bare bixbyite Y2O3(111), etch step HCl(g) → Cl (on 3 Y) + H (on 1 O) (HCl splitting its H-Cl bond, starting over Y and O), 1.94 nm² cell by HSE06-D3(BJ)//r2SCAN+rVV10 (remark: not checked against measurements) => reaction energy (from the separated reactants to the product) -3.54 eV
the reaction SiHF3* → SiHF2* + F* on Ni-terminated δ-Ni2Si(100) (axes b < a < c) by optB88-vdW//rev-vdW-DF2 (remark: not checked against measurements) => reaction energy (each species adsorbed separately) 0.21 eV
the reaction CO* → C* + O* on Co(0001) by optB88-vdW//rev-vdW-DF2 (remark: not checked against measurements) => reaction energy (each species adsorbed separately) 0.55 eV
CH₃C(C)CHC(C)CH₃* dissociation to CH₃C(C)CHC(C)CH₂* + H* on O/Ru(0001) with 3.9 O atoms/nm², 1.02 nm² cell by rev-vdW-DF2 (remark: not checked against measurements) => reaction energy (each species adsorbed separately) 0.51 eV
bare (111) face of platinum, reaction MoO2Cl2 → MoO2Cl* + Cl* at a full inhibitor layer of 3-hexyne (bound by hexyne → C6H9* + ½ H2; 3.0 per nm²), 1.67 nm² cell by r2SCAN+rVV10 (remark: not checked against measurements) => reaction energy (from the separated reactants to the adsorbed products) 0.90 eV
bare (110) face of tungsten, reaction Ta(NMe2)5 → Ta(NMe2)4* + NMe2* (Ta(NMe2)5 = pentakis(dimethylamido)tantalum) at a full inhibitor layer of aniline (bound by aniline → C6H6N* + ½ H2; 2.0 per nm²), 1.48 nm² cell by optB88-vdW//r2SCAN+rVV10 (remark: not checked against measurements; a product has no bond to the surface, and might desorb) => reaction energy (from the separated reactants to the adsorbed products) -0.78 eV
Al₂O₃ (amorphous), reaction Al-O + HCl → Al-Cl + H-O of one molecule with one Al-O bond, mean over 3 typical bonds by r2SCAN+rVV10 (remark: this method missed its lab check on reaction energies; a learned potential made the glass; the search is unsure in glasses with a metal; many such bonds gave no path; at some sites the attacked bond doesn't fully break) => reaction energy (from the free gas and the empty glass, negative if favourable) 2.62 eV
bare (110) face of molybdenum, reaction Ru(tmm)(CO)3 → Ru(tmm)(CO)3* (between the inhibitors; Ru(tmm)(CO)3 = tricarbonyl(trimethylenemethane)ruthenium) at a full inhibitor layer of ethanol (bound by EtOH → C2H5O* + ½ H2; 5.9 per nm²), 1.54 nm² cell by optB88-vdW//r2SCAN+rVV10 (remark: not checked against measurements; the inhibitors move aside, over an unknown barrier) => reaction energy (from the separated reactants to the adsorbed products) -2.08 eV
amorphous MoO₃ surface bearing 4.1 OH groups per square nanometer, a model of the native oxide on Mo metal, reaction aniline → C6H7N(H)* (in which the surface's O-H bond parts, with what it took from the surface in brackets), 1.46 nm² cell by rev-vdW-DF2//r2SCAN+rVV10 (remark: not checked against measurements; one patch of a glass that a learned potential made) => reaction energy (from the separated reactants to the adsorbed products) -1.12 eV
chlorinated rutile TiO2(110), with 2.6 terminal Cl and 2.6 bridging Cl per nm², etch step *TiCl + HCl(g) → *TiCl-Cl + H (on 1 O) (HCl splitting its H-Cl bond), 1.15 nm² cell by HSE06-D3(BJ)//r2SCAN+rVV10 (remark: not checked against measurements; includes the strain of a crowded layer; other bonds change too; sensitive to the slab's thickness; the product isn't quite the equation's) => reaction energy (from the separated reactants to the product) -1.08 eV
splitting of adsorbed IrF into iridium and fluorine adatoms on the (111) face of iridium already covered with 2.9 iodine atoms per square nanometer, 1.03 nm² cell by r2SCAN+rVV10//rev-vdW-DF2 (remark: this method puts whole depositions too far uphill) => reaction energy (each species adsorbed separately) 0.94 eV
bare (111) face of copper, reaction iPrOH → C3H7O* + H* (by C-H scission; iPrOH = isopropanol), 0.88 nm² cell by r2SCAN+rVV10 (remark: not checked against measurements) => reaction energy (from the separated reactants to the adsorbed products, with the surface annealed) 0.12 eV
breakdown of COOH already adsorbed on Al/Co-terminated CoAl(110) into CO* and OH* by r2SCAN+rVV10//rev-vdW-DF2 (remark: not checked against measurements; the slab's lower magnetic state isn't used) => reaction energy (each species adsorbed separately) -1.41 eV
AlN(0001), with NH2 on three in four of the top Al atoms and NH3 on the rest, reaction NH2* + BuPO3H2 → O2P(OH)Bu* + NH3 (BuPO3H2 = butylphosphonic acid), 1.00 nm² cell by ωB97M-V//r2SCAN+rVV10 (remark: not checked against measurements; the polar slab has an unscreened field) => reaction energy (from the separated reactants to the separated products) -1.17 eV
SiH₂I(ads) → SiH₂(ads) + I(ads) on TiSi(210) (Si termination, b < c < a setting) by r2SCAN+rVV10//rev-vdW-DF2 (remark: not checked against measurements) => reaction energy (each species adsorbed separately) -0.07 eV
bare (100) face of TiN, reaction MoO2Cl2 → MoO2Cl* + Cl* at a full inhibitor layer of thiophene (bound by thiophene → C4H3S* + ½ H2; 3.9 per nm²), 1.78 nm² cell by r2SCAN+rVV10 (remark: not checked against measurements; its electronic state is in doubt; other bonds change too) => reaction energy (from the separated reactants to the adsorbed products) -2.14 eV
amorphous SiBCN with 8% H (modelled as Si28B24N54C8H10), reaction B-N + NH3 → B-NH2 + H-N of one molecule with one B-N bond, lowest found in a search over such bonds by PBE0-D3(BJ) on r2SCAN+rVV10 geometries (remark: the same calculation in r2SCAN+rVV10 missed its lab check on reaction energies; the glass is a bond-switching model; this glass's gap and easiest reactions may be those of defects) => reaction energy (from the free gas and the empty glass, negative if favourable) -2.25 eV
otherwise H-passivated Si(001)-2×1 surface, reaction F* + H* → HF(g) (recombinative desorption) at neighbouring atoms of two dimers in one row (Ge-F and Ge-H), 2.36 nm² cell by HSE06-D3(BJ)//r2SCAN+rVV10 (remark: not checked against measurements; a state with two lone dangling bonds may have a lower, spin-polarized form) => reaction energy (to the separated products) 1.94 eV, reaction energy (to the adsorbed products, before desorption) 1.65 eV, desorption energy of the gaseous product 0.29 eV
reaction SiH3Cl* → SiH3* + Cl* on Si-terminated C54-TiSi2(111) precovered with 10.3 Cl per nm², 1.36 nm² cell by optB88-vdW//rev-vdW-DF2 (remark: not checked against measurements; the surface itself rearranges; the layer rearranges into a lower form than its reference; the layer has a lower arrangement that the search missed; may include a further rebuilding of the surface) => reaction energy (each species adsorbed separately) 0.86 eV
breakdown of Ni(CO)₂ already adsorbed on Al/Ni-terminated NiAl(110) into Ni(CO)* and CO* by optB88-vdW//rev-vdW-DF2 (remark: this method puts whole depositions too far uphill) => reaction energy (each species adsorbed separately) 0.38 eV
reaction CN* → C* + N* on Hf/N-terminated HfN(100) by r2SCAN+rVV10//rev-vdW-DF2 (remark: not checked against measurements; the program warned about an electronic state) => reaction energy (each species adsorbed separately) 2.21 eV
surface reaction CH₃CHCHC(CH₃)O_ads → CH₃CCHC(CH₃)O_ads + H_ads on IrAl(110), Al/Ir termination by optB88-vdW//rev-vdW-DF2 (remark: not checked against measurements) => reaction energy (each species adsorbed separately) -0.05 eV
a-SiO₂ slab with 4.1 surface OH per nm², reaction O-H* + HfCp2Me2 → O-Hf(C5H5)Me2* + CpH (HfCp2Me2 = bis(cyclopentadienyl)dimethylhafnium), 1.45 nm² cell by optB88-vdW//r2SCAN+rVV10 (remark: not checked against measurements; one patch of a glass that a learned potential made; the slab has a lower form) => reaction energy (from the separated reactants to the adsorbed products) -1.27 eV, reaction energy (from the separated reactants to the separated products) -0.75 eV, desorption energy of the gaseous product 0.52 eV
the reaction CH3CHCH2* → CH3CHCH* + H* on Rh(211) by rev-vdW-DF2 (remark: not checked against measurements) => reaction energy (each species adsorbed separately) -0.02 eV